DFT results

formula & space group & system & method & remark & result \\
\hline
near-interface dangling-bond defect on a C atom bonded to three Si atoms, in SiO$_2$ on the polar (0001)/(000-1) surfaces of 4H-SiC & - & 0.8 Å into the 4H-SiC from interface 2, the C face, (000-1), of 4H-SiC against SiO2, total charge 0, reaction: C• + H2 → C-H + H & r2SCAN+rVV10 & one path at one site in one model; the products have a lower arrangement; the same calculation in HSE06 missed its lab check & energy of the final state relative to the neutral dangling bond alone and H2 in the gas 0.29 eV \\
α-cristobalite SiO$_2$(101) surface with 4.9 single silanol groups per nm² & - & surface O atom (bonded to H and Si, and to W of the adsorbate; donating an H bond to O; level with the adsorbate-free surface's top heavy atom) beside intact adsorbed WOF4, coverage 0.61 per nm² & r2SCAN ΔSCF on r2SCAN+rVV10 geometries & its lab check passed, but had no case like this & core-level O 1s binding energy (from the vacuum level of the adsorbate-free surface, calibrated to one measured line) 539.37 eV; core-level O 1s binding-energy shift (relative to the substrate's own line) 1.39 eV; initial-state part of the O 1s shift (relative to the substrate's own line) 1.14 eV; final-state (screening) part of the O 1s shift (relative to the substrate's own line) 0.25 eV \\
low-density a-InGaZnO$_4$ (ρ = 5.53 g/cm³) & - & In atom (neighbours O at 2.07, 2.07, 2.08 and 2.10 Å; nearest metal Zn at 3.09 Å; 2.3 Å from the defect) at an O vacancy holding one H (charge 0; as H on metal; the missing O was bonded to 3 In and 1 Ga; nearest metals In at 1.9 Å, Zn at 2.1 Å, In at 2.3 Å, Ga at 3.0 Å and Ga at 3.5 Å) & HSE06 on r2SCAN geometries & a learned potential made the glass; this form is never the stable one in HSE06 & net s spin on the atom (in its PAW sphere) 0.016 electrons; net p spin on the atom (in its PAW sphere) 0.005 electrons; net d spin on the atom (in its PAW sphere) 0.002 electrons \\
CH$_2$CCHCCH* dissociation into CH$_2$CCHC* and CH* on the Ni/Si-terminated NiSi(111) surface & - & - & harmonic transition-state theory on RPBE//rev-vdW-DF2 & the saddle has no imaginary mode on a rigid slab; a much lower path may exist & log10 of the forward rate constant in s⁻¹ (200 °C) -10.7; log10 of the forward rate constant in s⁻¹ (300 °C) -6.6; log10 of the forward rate constant in s⁻¹ (400 °C) -3.7; log10 of the backward rate constant in s⁻¹ (300 °C, per site at unit coverages) -0.6; log10 of the reaction probability per collision from the gas (300 °C) -0.3 \\
SnP$_3$ & R$\bar{3}$m, no. 166 & r2SCAN structure & PBEsol + Boltzmann transport with a constant relaxation time & the same calculation in r2SCAN missed its lab check on Hall coefficients for a constant mean free path & ordinary weak-field Hall coefficient at 295 K (negative if electron-like) (field along a) -7.90 ×10⁻¹⁰ m³/C; ordinary weak-field Hall coefficient at 295 K (negative if electron-like) (field along c) -4.98 ×10⁻¹⁰ m³/C; ordinary weak-field Hall coefficient at 295 K (negative if electron-like) (averaged over directions) -6.93 ×10⁻¹⁰ m³/C \\
adsorbate-free Rh(111) & - & Zr atom (bonded to 3 N and 5 C) of intact adsorbed ZrCp(NMe2)3, coverage 1.01 per nm² & PBEsol ΔSCF on r2SCAN+rVV10 geometries & its lab check passed, but had no case like this; its calibration, in a metal, may not carry over; less sure for a transition metal in a compound & core-level Zr 3d5/2 binding energy (from the Fermi level, calibrated to one measured line) 180.33 eV \\
AlN(0001), with three F for every four top Al atoms & - & etch step *AlF2 + HF(g) → *AlF2-F + H (on 1 N) (HF splitting its H-F bond), 1.00 nm² cell & r2SCAN+rVV10 & not checked against measurements; the polar slab has an unscreened field & adsorption energy before reaction (negative if bound) -1.76 eV \\
HF on clean GaAs(110) & - & coverage 0.74 per nm², intact & RPA+rSE@PBEsol//r2SCAN+rVV10 & not checked against measurements & adsorption energy (negative if bound) -0.50 eV \\
N adsorbed on clean Mo(110), coverage 4.8 nm⁻² & - & reaction NH3(g) → N(surface) + 3/2 H2(g), 0.84 nm² cell & RPBE//r2SCAN+rVV10 & r2SCAN+rVV10 missed its lab check & mean reaction energy (from zero up to this coverage) -0.62 eV \\
shorted MIM structure with VN(001) plates and a (001)-oriented P4mm PbTiO$_3$ insulator & - & 17 cation planes thick, ending in PbO, rock-salt VN strained to fit the film, abrupt single-domain model & RPBE on r2SCAN+rVV10 geometries & the same calculation in r2SCAN+rVV10 missed its lab check; the electrode is strained by up to 5.3%; carriers spilled into the film in r2SCAN+rVV10, so barriers and fields reflect a pinned band edge, not the interface; includes any change in the interface's bonding & change in the electron barrier on polarization switching (pointing away from the electrode minus toward it) -0.06 eV \\
HfRh & Pm$\bar{3}$m, no. 221 & r2SCAN structure & r2SCAN+SOC + Boltzmann transport with a constant mean free path & the same calculation in r2SCAN missed its lab check; the lattice has imaginary phonons at 295 K in one or more functionals & apparent carrier density from the size of the mean Hall coefficient at 295 K 8.31 ×10²² cm⁻³; Hall mobility at 295 K per nm of mean free path 1.18 cm²/(V s) \\
gas-phase ion-pair formation e⁻ + MoCl(NCMe) → MoCl⁻ + MeCN⁺ + e⁻ & - & NCMe: acetonitrile & r2SCAN-D4//ωB97X-D3(BJ) & not checked against measurements; a ground state's spin is unsure & thermochemical threshold energy at 0 K 12.03 eV \\
H atom in an interstitial position near the boundary between monoclinic HfO$_2$(001) and amorphous SiO$_2$ & - & 1.5 Å into the amorphous SiO2 from interface 1, bonded to 1 O at charge +1, bonded to 1 Hf + 1 Si at charge -1 & r²SCAN & one site in one model; the H stays a proton, with its electrons on the stack's own atoms; the same calculation in HSE06 missed its lab check & effective correlation energy U (charge 0) -2.41 eV \\
intermediate in the aqueous cleavage of the Si-H bond of Si(GeH3)2F-H (a cluster model of SiGe) by OH⁻ & - & 3 further explicit waters, etchant at 1 mol/L, associative path; at this point: adduct & ωB97M-V/SMD//B3LYP-D4 & - & Si-H Wiberg bond order (bond to the leaving group) 0.86; intrinsic atomic orbital charge on the central Si 1.00 e; intrinsic atomic orbital charge on the leaving H -0.20 e; Si-O Wiberg bond order (new bond) 0.67 \\
electron-induced ion-pair dissociation of gaseous RhH(CO) into CO⁺ and RhH⁻ & - & - & ωB97M-V//ωB97X-D3(BJ) & not checked against measurements & thermochemical threshold energy at 0 K 15.23 eV \\
gaseous SiCl4⁻ & - & doublet, anion of: silicon tetrachloride & ωB97X-D3(BJ) & - & shortest Si-Cl distance (center to ligand) 2.108 Å; longest Si-Cl distance (center to ligand) 2.250 Å; smallest Cl-Si-Cl angle 97 degrees; largest Cl-Si-Cl angle 157 degrees \\
organosilicate glass (SiCOH) with CH3/Si = 2/3 (Si$_{27}$C$_{18}$O$_{45}$H$_{54}$ model) & - & reaction Si-CH3 + H2 → Si-H + CH4 of one molecule with one Si-CH3 bond, at one 1.84 Å bond picked for a low product, with the attacked Si bonded to 3 O and 1 C, and the leaving C to 3 H and 1 Si at angles of 107°, 112° and 113° to the bond, at the transition state & r2SCAN+rVV10 & the glass is a bond-switching model; other bonds change too & imaginary wavenumber with the rest of the glass held still 1187 cm-1; distance from the attacked Si to the leaving C 2.15 Å; distance from the attacked Si to the molecule's attacking H 1.69 Å; distance from the molecule's attacking H to the transferred H 1.15 Å; distance from the leaving C to the transferred H 1.33 Å \\
gaseous Ru(dmpd)2 & - & name: bis(2,4-dimethylpentadienyl)ruthenium & binary-encounter-Bethe (BEB) theory on Hartree-Fock orbitals with an ωB97M-V threshold & not checked against measurements; Hartree-Fock's electronic state may differ from DFT's & electron-impact ionization rate coefficient (Maxwellian electrons, kT = 2 eV) 1.8e-15 m³/s; electron-impact ionization rate coefficient (Maxwellian electrons, kT = 3 eV) 1.1e-14 m³/s; electron-impact ionization rate coefficient (Maxwellian electrons, kT = 5 eV) 5.9e-14 m³/s; electron-impact ionization rate coefficient (Maxwellian electrons, kT = 10 eV) 2.8e-13 m³/s \\
single Ru adatom on the W(110) surface alloy with 25 at.% Mo in the outermost layer & - & - & transition-state theory on RPBE with r2SCAN+rVV10's prefactor & not checked against measurements; the added element's arrangement is assumed & rate per path of hopping in the easiest direction (25 °C) 0.00040 s⁻¹; rate per path of hopping in the easiest direction (100 °C) 0.57 s⁻¹; rate per path of hopping in the easiest direction (250 °C) 2300 s⁻¹; rate per path of hopping in the easiest direction (400 °C) 230000 s⁻¹ \\
the aqueous cleavage of the Si-O bond of Si(OSi(OH)3)2(OH)-OSi(OH)3 (a cluster model of SiO2) by F⁻ & - & 3 further explicit waters, etchant at 1 mol/L, associative path & PBE0-D3(BJ)/SMD//B3LYP-D4 & this method missed its lab check & Gibbs energy barrier at 25 °C (largest rise from the reactants or any minimum reached first) 66.9 kJ/mol; log10 of the Eyring rate per bond in s⁻¹ (25 °C, 1 mol/L of etchant) 1.1 \\
amorphous gallium zinc oxide with an atomic Ga:Zn ratio of 1:5 & - & Ga atom (bonded to 4 O at 1.83 to 1.93 Å), defect-free, quenched sample 1 & r²SCAN & such values missed their lab check; a learned potential made the glass; the sign means little, as η is near 1 & quadrupole coupling C_Q of ⁷¹Ga 13.6 MHz; field-gradient asymmetry η 0.90 \\
coherent epitaxial Ru film on Ni(100) & - & - & RPBE & the same calculation in r2SCAN+rVV10 missed its lab check on wetting; the program warned about an electronic state & energy per atom to bury the first monolayer under the substrate's top layer -0.12 eV \\
the transition state of the gas-phase oxidative addition Ru(dmbd)(CO)2 + SiH2Cl2 → Ru(SiH2Cl)(dmbd)Cl(CO)2 & - & singlet path; dmbd: 2,3-dimethylbutadiene & ωB97X-D3(BJ) & - & Si-Cl distance (breaking bond) 2.15 Å; Si-Cl Mayer bond order (breaking bond) 0.89; Ru-Si distance (forming bond) 2.79 Å; Ru-Si Mayer bond order (forming bond) 0.29; Ru-Cl distance (forming bond) 2.49 Å; Ru-Cl Mayer bond order (forming bond) 0.43 \\
gaseous TiCl(NH3)⁺ & - & triplet, cation of: amminechlorotitanium & ωB97X-D3(BJ) & - & Ti-Cl distance 2.188 Å; Ti-N distance 2.199 Å; Cl-Ti-N angle 107 degrees \\